DFT results

Compound	Space group	Case	Theory	Remark	Result
4H-SiC	P63mc	interstitial Pt, 4H polytype, charge -1, spin 1/2, about C1 symmetry, nucleus: C with 3 Si at 1.79 to 1.91 Å and 1 Pt at 2.02 Å, 2.39 Å from the atom with the most spin	DD-PBE0 on HSE06 geometries	-	isotropic ¹³C hyperfine coupling a 25.4 MHz; axial ¹³C hyperfine coupling b (A∥ = a + 2b) 8.49 MHz; net spin on the atom (in its Voronoi cell) 0.086 electrons
diamond (C)	-	Ge-vacancy complex (Ge_C–V_C), charge +1, spin 1/2, about C2h symmetry, nucleus: C with 3 C at 1.51 to 1.52 Å and 1 Ge at 2.04 Å, 2.76 Å from the atom with the most spin, mean of 4 alike	r2SCAN on HSE06 geometries	in a test radical the isotropic part was over 25% off the all-electron value	isotropic ¹³C hyperfine coupling a 27.6 MHz; axial ¹³C hyperfine coupling b (A∥ = a + 2b) 8.70 MHz